DFT results

## Σ41 (910)[001] symmetric tilt grain boundary in bcc Ta
RPBE results
remark: the same calculation in r2SCAN missed its lab check; a lower structure may exist
interfacial energy of the grain boundary: 0.956 J m⁻²

## HfO2/SiO2/(001) Si heterostructure, added Cl atom (bonded to 1 Si at 2.08 Å; 0.4 Å into the amorphous SiO2 from the Si/SiO2 interface at the channel's upper face) at a Si dangling bond (backed by two Si and one O) with added Cl (charge 0; 0.2 Å into the Si from the Si/SiO2 interface at the channel's upper face) in a stack
r2SCAN ΔSCF on HSE06 geometries results
remark: atoms' shifts narrowly missed their lab check; one small model of the interface
Cl 2p3/2 BE (vs. Si VBM, calibrated to one measured peak): 198.74 eV